| compound | system | functional | remark | Bader charge of Ru (ground state) [e] | Bader charge of Ru (with the core hole, counting its charge) [e] |
|---|---|---|---|---|---|
| Ru(0001)-(2×2) with 0.25 ML of O in hcp sites | surface Ru atom (bonded to O and 9 Ru, and to N of the adsorbate; 1.1 Å below the adsorbate-free surface's top heavy atom) beside the adsorbed product of the step SiMe3(NMe2) → SiMe3* + NMe2*, surface coverage 0.99 nm⁻² | r2SCAN on r2SCAN+rVV10 geometries | the product may have lower forms | 0.39 | 0.06 |